Simulation summary

Within HSE06, SrB2O4 in Pbcn is found to have a complexity factor of the holes in HSE06 of 2.1, a hole mass in HSE06, in the lightest direction of 1.57 mₑ, a hole mass in HSE06, in the heaviest direction of 9.24 mₑ, a least vertical distance from the holes' band to the next, near its edge, in HSE06 of 0.00 eV, an assured complexity factor of the holes in HSE06 of 2.1 and an assured density-of-states mass of the holes in HSE06 of 4.51 mₑ.
Ca16Zr15SnO48 in P-1 was studied in r2SCAN0, where its calculated band gap equals 6.9 eV.